Computed values

compound & case & theory & N–O bond length at the defect [Å] \\
\hline
baddeleyite-type hafnium(IV) oxide & Nᵢ–Zr_Hf center, q = -1, 3-coordinate O site, point group C1 & HSE06 at r²SCAN's lattice & 1.479 \\